Formula & Space group & Functional & Result \\
\hline
Ga$_{5}$Pd$_{2}$Y$_{4}$ & #10 & DFT-r2SCAN & occupation n_4d per Y atom 2.0; centroid of the occupied Y 4d PDOS (E$_{F}$ = 0) -2.37 eV; occupation n_4d per Pd atom 9.3; centroid of the occupied Pd 4d PDOS (E$_{F}$ = 0) -3.61 eV; occupation n_4s per Ga atom 1.2; centroid of the occupied Ga 4s PDOS (E$_{F}$ = 0) -6.23 eV \\
AgAl$_{6}$La & #123 & DFT-r2SCAN & occupation n_3p per Al atom 2.2; centroid of the occupied Al 3p PDOS (E$_{F}$ = 0) -3.50 eV \\
RbLiSeO$_{3}$·2H$_{2}$O & #1 & DFT-r2SCAN & occupation n_4p per Rb atom 6.0; occupied Rb 4p band center relative to the valence band maximum -9.25 eV; occupation n_1s per H atom 0.4; occupied H 1s band center relative to the valence band maximum -6.94 eV; occupation n_4p per Se atom 2.2; occupied Se 4p band center relative to the valence band maximum -4.40 eV \\
YAg(SO4)2 & R-3 & DFT-r2SCAN & occupation n_4d per Ag atom 10; occupied Ag 4d band center relative to the valence band maximum -0.54 eV; occupation n_4d per Y atom 1.1; occupied Y 4d band center relative to the valence band maximum -4.44 eV; occupation n_3p per S atom 1.2; occupied S 3p band center relative to the valence band maximum -6.41 eV \\
FeRuSb$_{2}$V$_{2}$ & #6 & DFT-r2SCAN & occupation n_3d per V atom 3.9; centroid of the occupied V 3d PDOS (E$_{F}$ = 0) -1.91 eV; occupation n_3d per Fe atom 7.0; centroid of the occupied Fe 3d PDOS (E$_{F}$ = 0) -2.22 eV; occupation n_4d per Ru atom 7.6; centroid of the occupied Ru 4d PDOS (E$_{F}$ = 0) -2.80 eV \\
La$_{3}$Y & #65 & DFT-r2SCAN & occupation n_5d per La atom 2.4; centroid of the occupied La 5d PDOS (E$_{F}$ = 0) -0.93 eV; occupation n_4f per La atom 0.1; centroid of the occupied La 4f PDOS (E$_{F}$ = 0) -0.56 eV; occupation n_4d per Y atom 1.8; centroid of the occupied Y 4d PDOS (E$_{F}$ = 0) -0.84 eV \\
Zr4NiGa & I422 & DFT-r2SCAN & occupation n_4p per Ga atom 2.6; centroid of the occupied Ga 4p PDOS (E$_{F}$ = 0) -2.33 eV \\
O$_{7}$SeTeZn$_{2}$ & #4 & DFT-r2SCAN & occupation n_4p per Se atom 1.4; occupied Se 4p band center relative to the valence band maximum -5.67 eV; occupation n_2p per O atom 5.0; occupied O 2p band center relative to the valence band maximum -2.53 eV \\
F$_{6}$HgNa$_{3}$ & #146 & DFT-r2SCAN & occupation n_5d per Hg atom 9.6; centroid of the occupied Hg 5d PDOS (E$_{F}$ = 0) -4.96 eV; occupation n_2p per F atom 5.7; centroid of the occupied F 2p PDOS (E$_{F}$ = 0) -2.25 eV \\
AgCuO$_{4}$Sb & #74 & r2SCAN+U & occupation n_5p per Sb atom 1.1; occupied Sb 5p band center relative to the valence band maximum -5.84 eV; occupation n_2p per O atom 5.1; occupied O 2p band center relative to the valence band maximum -3.89 eV \\
AlCa$_{2}$Ge$_{3}$Ir$_{4}$ & #115 & DFT-r2SCAN & occupation n_5d per Ir atom 8.3; centroid of the occupied Ir 5d PDOS (E$_{F}$ = 0) -3.00 eV; occupation n_3p per Al atom 2.1; centroid of the occupied Al 3p PDOS (E$_{F}$ = 0) -4.10 eV; occupation n_4s per Ge atom 1.4; centroid of the occupied Ge 4s PDOS (E$_{F}$ = 0) -9.65 eV \\
BaRh4Bi12 & Im-3 & r2SCAN+rVV10 & occupation n_5p per Ba atom 6.0; centroid of the occupied Ba 5p PDOS (E$_{F}$ = 0) -14.53 eV; occupation n_4d per Rh atom 8.4; centroid of the occupied Rh 4d PDOS (E$_{F}$ = 0) -2.78 eV; occupation n_6s per Bi atom 1.8; centroid of the occupied Bi 6s PDOS (E$_{F}$ = 0) -11.23 eV \\
CsV3O8 & P21/m & DFT-r2SCAN & occupation n_5p per Cs atom 6.0; occupied Cs 5p band center relative to the valence band maximum -5.56 eV; occupation n_3d per V atom 2.9; occupied V 3d band center relative to the valence band maximum -3.12 eV; occupation n_2p per O atom 4.7; occupied O 2p band center relative to the valence band maximum -2.21 eV \\
plutonium monosulfide & #166 & DFT-r2SCAN & occupation n_6d per Pu atom 2.2; occupation n_5f per Pu atom 5.5; centroid of the occupied Pu 5f PDOS (E$_{F}$ = 0) -1.19 eV; occupation n_3p per S atom 4.2; centroid of the occupied S 3p PDOS (E$_{F}$ = 0) -4.70 eV \\
BaHISe & #12 & r2SCAN+rVV10 & occupation n_5p per Ba atom 6.0; occupied Ba 5p band center relative to the valence band maximum -12.15 eV; occupation n_1s per H atom 0.8; occupied H 1s band center relative to the valence band maximum -5.40 eV; occupation n_4p per Se atom 5.0; occupied Se 4p band center relative to the valence band maximum -1.23 eV \\
Al$_{2}$Rh$_{5}$Si & #55 & DFT-r2SCAN & occupation n_4d per Rh atom 8.4; centroid of the occupied Rh 4d PDOS (E$_{F}$ = 0) -2.90 eV; occupation n_3p per Al atom 2.0; centroid of the occupied Al 3p PDOS (E$_{F}$ = 0) -4.14 eV; occupation n_3p per Si atom 2.6; centroid of the occupied Si 3p PDOS (E$_{F}$ = 0) -4.60 eV \\
As$_{4}$Co$_{6}$In & #187 & DFT-r2SCAN & occupation n_3d per Co atom 8.0; centroid of the occupied Co 3d PDOS (E$_{F}$ = 0) -1.97 eV; occupation n_5s per In atom 1.2; centroid of the occupied In 5s PDOS (E$_{F}$ = 0) -5.72 eV; occupation n_5p per In atom 1.9; occupation n_4s per As atom 1.6 \\
Al$_{3}$RuY$_{2}$ & #194 & DFT-r2SCAN & occupation n_4d per Y atom 2.1; centroid of the occupied Y 4d PDOS (E$_{F}$ = 0) -2.07 eV; occupation n_4d per Ru atom 7.5; centroid of the occupied Ru 4d PDOS (E$_{F}$ = 0) -1.98 eV; occupation n_3p per Al atom 2.3; centroid of the occupied Al 3p PDOS (E$_{F}$ = 0) -2.82 eV \\
Cu$_{3}$Ti$_{2}$ & #139 & DFT-r2SCAN & occupation n_3d per Ti atom 3.0; centroid of the occupied Ti 3d PDOS (E$_{F}$ = 0) -1.79 eV; occupation n_3d per Cu atom 9.7; centroid of the occupied Cu 3d PDOS (E$_{F}$ = 0) -3.47 eV \\
Ga$_{16}$Rh$_{3}$ & #68 & DFT-r2SCAN & occupation n_4d per Rh atom 8.3; centroid of the occupied Rh 4d PDOS (E$_{F}$ = 0) -3.39 eV; occupation n_4s per Ga atom 1.1; centroid of the occupied Ga 4s PDOS (E$_{F}$ = 0) -6.46 eV; occupation n_4p per Ga atom 1.9; centroid of the occupied Ga 4p PDOS (E$_{F}$ = 0) -4.22 eV \\
O$_{4}$SbSn & #109 & DFT-r2SCAN & occupation n_5s per Sn atom 0.7; centroid of the occupied Sn 5s PDOS (E$_{F}$ = 0) -9.43 eV; occupation n_5p per Sn atom 0.9; centroid of the occupied Sn 5p PDOS (E$_{F}$ = 0) -7.01 eV; occupation n_5s per Sb atom 1.2; centroid of the occupied Sb 5s PDOS (E$_{F}$ = 0) -8.72 eV \\
CaGe$_{4}$NaRh$_{4}$ & #123 & DFT-r2SCAN & occupation n_4d per Rh atom 8.4; centroid of the occupied Rh 4d PDOS (E$_{F}$ = 0) -2.87 eV; occupation n_4s per Ge atom 1.5; centroid of the occupied Ge 4s PDOS (E$_{F}$ = 0) -9.15 eV; occupation n_4p per Ge atom 2.9; centroid of the occupied Ge 4p PDOS (E$_{F}$ = 0) -3.59 eV \\
Th3B2C3 & P2/m & DFT-r2SCAN & occupation n_6d per Th atom 2.3; occupation n_5f per Th atom 0.5; centroid of the occupied Th 5f PDOS (E$_{F}$ = 0) -1.89 eV; occupation n_2p per B atom 2.3; occupation n_2p per C atom 3.2; centroid of the occupied C 2p PDOS (E$_{F}$ = 0) -2.47 eV \\
ordered Ca$_{3}$SbAs$_{0.5}$P$_{0.5}$ & #14 & r2SCAN+rVV10 & occupation n_5s per Sb atom 1.8; occupied Sb 5s band center relative to the valence band maximum -8.01 eV; occupation n_5p per Sb atom 4.9; occupied Sb 5p band center relative to the valence band maximum -1.07 eV; occupation n_4s per As atom 1.8; occupied As 4s band center relative to the valence band maximum -9.48 eV \\